DFT results

HSEsol gives ordered RbO4I0.5Br0.5 (I-4m2, #119) a theoretical band gap of 4.6 eV.